* PuCd3 in Pm-3m: PBEsol (remark: not the ground state) volume 24.0 Å³ per atom
* SrMg₅P₄ in P3̄m1: PBEsol mean electron mass 0.48 electron masses
* V₇Sn in I4/mmm: PBEsol calculated band gap 0.00 eV
* InBiSb₂S₃Te₃ in Pm: HSE06+D3(BJ) calculated band gap 0.58 eV
* Ti₂MnCdC in P4/mmm: GAM highest zone-centre vibration of the computed cell 735.8 cm⁻¹
* W2RuCo5 in Amm2, -1.5% uniaxial strain along [010]: PET-OMat-S (machine-learned potential) volume 12.0 Å³ per atom
* AlGa₃AsSb₃ in P3m1, +1% (0001) biaxial strain: r2SCAN volume 28.0 Å³ per atom
* Cu2In2SnSb in R3m: MACE-MPA-0 (machine-learned potential) elastic constant C44 16.03 GPa, Poisson's ratio (Hill average) 0.387, longitudinal speed of sound in a polycrystal 3.178 km/s, transverse speed of sound in a polycrystal 1.363 km/s, elastic Debye temperature 161.3 K